DFT results

HSE06 gives Cr_{i} in Ge (experimental lattice constant, charge state +1, S = 5/2, approximately Td symmetry) a net unpaired spin on all chromium atoms combined of 4.23 electrons and a net unpaired spin on all germanium atoms combined of 0.77 electrons.